DFT results

formula, space group, system, method, result
Mg2Ni3P, R-3m, +1.5% uniaxial strain along [0001], PW91, DOS within ~0.2 eV of E_F 0.516 states/eV per atom
CoNiGe2, "Pmn21, #31", on the lattice of CoNiSi2, DFT (PBEsol), computed bandgap energy 0.00 eV